Ca4Ag2InGa (R-3m), (11-20) surface, 5.2 Å film by GGA-PBEsol => surface energy per unit area 0.7 J/m2